DFT results

crystal  case  theory  remark  broken back-bond count per simulation cell
Mo(100) + 2.5 S/nm² (adsorbed on the bare surface)  periodic surface cell, 0.79 nm² in area  r2SCAN+rVV10  r2SCAN+rVV10's magnetism here may be an artefact  0.0
Si(111), with one H on each top Si atom, after adsorbing 5.2 H per nm²  1.15 nm² cell  r2SCAN+rVV10  a rebuilt layer, which a real surface needn't reach  4
Al(100) + 9.4 F/nm² (adsorbed on the bare surface)  periodic surface cell, 1.27 nm² in area  r2SCAN+rVV10  a rebuilt layer, which a real surface needn't reach  21
hydroxylated monoclinic HfO2(-111) (2.3 terminal + 2.3 bridging OH nm⁻²) after adsorbing 3.1 HCl nm⁻²  periodic surface cell, 1.31 nm² in area  r2SCAN+rVV10  a rebuilt layer, which a real surface needn't reach  1
initially bare Ge(100), with buckled dimers (p(2×2)), after adsorbing 6.3 H per nm²  1.28 nm² cell  r2SCAN+rVV10  -  0.0
hydroxylated bixbyite In2O3(111), with 3.4 bridging OH per nm², after replacing 3.4 OH per nm² by Br  periodic surface cell, 1.78 nm² in area  r2SCAN+rVV10  -  0.0
initially bare rutile TiO2(110) surface at HF coverage of 0.9 nm⁻²  periodic surface cell, 1.15 nm² in area  r2SCAN+rVV10  sensitive to the slab's thickness  0.0
HBr-treated ZnO(10-10) (wurtzite, bare before treatment, 8.9 molecules adsorbed per nm²)  periodic surface cell, 1.34 nm² in area  r2SCAN+rVV10  a rebuilt layer, which a real surface needn't reach  12
reconstructed clean β-Ga2O3(010) surface after adsorption of 7.3 HBr molecules per nm²  periodic surface cell, 1.37 nm² in area  r2SCAN+rVV10  a rebuilt layer, which a real surface needn't reach  15
(010)-oriented NiSi (Pnma axes, b shortest) with 3.5 hydrogen atoms per square nanometer adsorbed on its previously bare surface  periodic surface cell, 1.13 nm² in area  r2SCAN+rVV10  the starting surface has a lower form  0.0
initially bare β-Si3N4(10-10), after replacing 2 N by 3 O at 3.0 places per nm²  1.32 nm² cell  r2SCAN+rVV10  a rebuilt layer, which a real surface needn't reach; this coverage is unstable against its neighbours, or a lower structure was missed  3
AlN(0001) surface with 3/4 ML NH2 and 1/4 ML NH3 atop Al, after substitution of Br for 1.0 NH2 per nm²  periodic surface cell, 1.00 nm² in area  r2SCAN+rVV10  the polar slab has an unscreened field  0.0
hydroxylated m-ZrO2(-111) [4.5 bridging OH nm⁻², 3.0 OH nm⁻² → Br]  periodic surface cell, 1.33 nm² in area  r2SCAN+rVV10  -  0.0